Calculated properties

monoclinic Ti3O5 (trititanium pentoxide) (#9) / r2SCAN+U / lead of the best altermagnetic order over the best other: -4.3 meV per magnetic atom
Ba2Mn2O5 (Ama2) / DFT-r2SCAN / lead of the best altermagnetic order over the best other: -14.1 meV per magnetic atom
monoclinic Ca2RuTcO6 (#14) / DFT-r2SCAN / lead of the best altermagnetic order over the best other: -19.4 meV per magnetic atom
Ti2O3 (I41/amd) / r2SCAN+U / lead of the best altermagnetic order over the best other: -7.0 meV per magnetic atom
pseudobrookite ferric titanate / r2SCAN+U / lead of the best altermagnetic order over the best other: -89.9 meV per magnetic atom
V2O3 (Pna21) / r2SCAN+U / lead of the best altermagnetic order over the best other: -7.5 meV per magnetic atom
VO(OH) (Pc) / r2SCAN+U / lead of the best altermagnetic order over the best other: -34.8 meV per magnetic atom
monoclinic AgMoO(PO4) (#15) / r2SCAN+U / lead of the best altermagnetic order over the best other: -159.7 meV per magnetic atom
V3BrF7 (P42/mmc) / r2SCAN+U / lead of the best altermagnetic order over the best other: -9.1 meV per magnetic atom
tetragonal MnTi2O6 (#109) / r2SCAN+U / lead of the best altermagnetic order over the best other: -2.5 meV per magnetic atom
spinel Cu2GeO4 (I41/amd) / r2SCAN+U / lead of the best altermagnetic order over the best other: -13.3 meV per magnetic atom
orthorhombic La3TiO6 (#36) / r2SCAN+U / lead of the best altermagnetic order over the best other: -1.5 meV per magnetic atom